Relaxed structures from a DFT study of the aqueous cleavage of the Si-H bond of SiH3-H by acid hydrolysis with H3O⁺; 3 further explicit waters

They can include metastable forms and fragments. Learned potentials proposed many of the starting structures.

The reactants' complex (13 H, 4 O and 1 Si atoms, charge +1, singlet), relaxed in B3LYP-D4 in a continuum of water:
18
pbc="F F F"
Si 0.171 -2.16 1.093
H 0.316 -3.476 1.762
O -2.322 0.156 -1.073
O 0.323 1.809 1.785
O -0.127 1.457 -0.726
O 1.83 0.179 -1.807
H -0.752 -2.291 -0.061
H 1.498 -1.698 0.615
H -0.378 -1.173 2.055
H 0.031 1.58 0.276
H -2.178 -0.803 -1.142
H -0.085 1.123 2.339
H -2.767 0.404 -1.9
H -0.04 2.648 2.114
H 0.661 0.945 -1.131
H -0.986 0.92 -0.87
H 2.512 0.777 -2.153
H 2.293 -0.396 -1.176

The products' complex (13 H, 4 O and 1 Si atoms, charge +1, singlet), relaxed in B3LYP-D4 in a continuum of water:
18
pbc="F F F"
Si -2.151 0.738 1.546
H -0.615 0.49 -2.708
O 0.101 -1.984 -0.181
O -0.639 0.313 0.991
O 2.413 -0.599 -0.753
O 1.513 1.469 0.285
H -2.558 -0.154 2.659
H -2.025 2.133 2.018
H -3.151 0.647 0.455
H -0.452 -2.281 -0.922
H 2.568 -0.532 -1.71
H 0.19 -2.759 0.398
H 0.598 1.12 0.603
H -0.469 -0.584 0.591
H 1.636 -1.202 -0.646
H 1.957 0.631 -0.214
H -0.268 0.385 -2.039
H 1.351 2.17 -0.372
